First-principles data

compound	case	method	remark	thermochemical threshold energy at 0 K [eV]
electron-induced dipolar dissociation of gaseous Rh(PF$_{3}$)$_{2}$ into Rh(PF$_{3}$)⁺ and PF$_{3}$⁻	-	r²SCAN-D4//ωB97X-D3(BJ)	not checked against measurements	9.75
gas-phase dissociative electron attachment e⁻ + InH2(hmds) → InH(hmds) + H⁻	hmds: bis(trimethylsilyl)amido	r²SCAN-D4//ωB97X-D3(BJ)	not checked against measurements	2.14
gas-phase dipolar dissociation e⁻ + C$_{2}$F$_{5}$CH$_{2}$OH → C$_{2}$F$_{5}$⁻ + CH$_{2}$OH⁺ + e⁻	parent molecule: 2,2,3,3,3-pentafluoro-1-propanol	PBE0-D3(BJ)//ωB97X-D3(BJ)	not checked against measurements	9.74
e + SO(OH)$_{2}$ → OH + SO(OH)+ + 2e (dissociative ionization, gas phase)	parent molecule: sulfurous acid	B2GP-PLYP-D3(BJ)//ωB97X-D3(BJ)	not checked against measurements	11.81